With HSE06, we obtain for zircon-type lutetium orthoarsenate a calculated band gap of 6.03 eV.